First-principles data

B3LYP-D4/C-PCM gives the third intermediate in the aqueous cleavage of the Si-N bond of Si(OSiH3)(NH2)2-NHSiH3 (a cluster model of silicon oxynitride) by water (helped by H3PO4) (3 further explicit waters, etchant at 1 mol/L, associative path; at this point: adduct) a length of the Si–N bond to the leaving group of 1.780 Å. DFT (LDA) gives polar orthorhombic ZrO2 (space group 29) with a cation-site Sn fraction of 25% (all stresses relaxed to zero, one SQS model Zr24Sn8O64, homogeneous (not domain-wall) switching with polar and spacer layers swapped) (remark: not checked against measurements) a reaction energy of polarization switching, E_final − E_initial, without dopant rearrangement of 0.3 meV per formula unit and a spontaneous polarisation along c, taken as half the switched charge of 46.9 μC/cm². r2SCAN+rVV10 gives thiophene adsorbed on amorphous SiO2 with 4.1 OH per nm² (coverage 0.69 × 10¹⁴ cm⁻², molecular state) (remark: one small patch, and a learned potential made the glass; the surface is metastable, as it has a lower form) a length of the shortest O-H···S H-bond, measured from the surface H atom to the acceptor of 2.40 Å. DD-r2SCAN gives the Ga–C complex (Ga_Si–C_i) in silicon (Si) (N↑ − N↓ equivalent to 1 μB at q = 0 and 0 μB at q = -1, higher-lying local minimum at q = 0) (remark: such values missed their lab check) a structural relaxation energy of the q = 0 state from the atomic positions of the q = -1 state of 0.10 eV, a Huang–Rhys S of the final charge state 0 after a vertical transition at the geometry of charge state -1 of 3.5, a ħΩ (charge 0, 0/-1 configuration coordinate) of 29 meV, a structural relaxation energy of the q = -1 state from the atomic positions of the q = 0 state of 0.10 eV, a Huang–Rhys S of the final charge state -1 after a vertical transition at the geometry of charge state 0 of 3.6 and a ħΩ (charge -1, 0/-1 configuration coordinate) of 29 meV. HISS predicts that O vacancy decorated with 2 F atoms near the amorphous HfO2/amorphous InGaZn4O7 interface (at a depth of 0.2 Å in amorphous HfO2 from interface 1) (remark: one site in one model; the defect moves or rebonds away from this site; a lower structure may be missing; not checked against measurements) has an Eb relative to 2 free F atoms (positive if bound), EF at the VBM of a-InGaZn4O7 of 1.48 eV, a binding energy of 2 F relative to free atoms (positive = bound), with the Fermi level at midgap of amorphous InGaZn4O7 of 4.87 eV and a total energy gain from adding 2 free F atoms, with the Fermi level at the bottom of the conduction band of amorphous InGaZn4O7 of 8.27 eV. r2SCAN+rVV10 gives SrTiO3 (perovskite, 4 f.u. cell, 3 Ba in place of Sr) (lowest arrangement found, (110) film at +2% biaxial strain, space group Pm) (remark: not checked against measurements; for one orientation of the dopants) a strain energy with respect to the stress-free structure of 41.2 meV per formula unit and a mean biaxial stress (negative if compressive) of 5.0 GPa. PBEsol + Boltzmann transport with a constant mean free path predicts that Pt2Ga (space group Pmma) (r2SCAN structure, axes b < c < a) (remark: the same calculation in r2SCAN missed its lab check) has an ordinary RH (B ∥ a, B → 0, 295 K) of -15.0 ×10⁻¹⁰ m³/C, an initial slope dρ_H/dB of the ordinary Hall resistivity for B ∥ b at 295 K (negative if electron-like) of -36.0 ×10⁻¹⁰ m³/C, an ordinary weak-field Hall coefficient at 295 K with the field along the c axis (negative for electron-like carriers) of 13.1 ×10⁻¹⁰ m³/C and an ordinary Hall coefficient R0 in the weak-field limit at 295 K, averaged over directions (negative for electron-like carriers) of -12.6 ×10⁻¹⁰ m³/C. r2SCAN+rVV10 predicts that ZrO2:Ca (Pca2₁, 3.12% cation-site substitution, 1.56% of O sites vacant for charge balance) (all stresses relaxed to zero, one SQS model Zr31CaO63, homogeneous (not domain-wall) switching with polar and spacer layers swapped) has a V‡ per cation site of 34.15 Å^3 and a calculated bandgap energy (at the transition state) of 4.16 eV.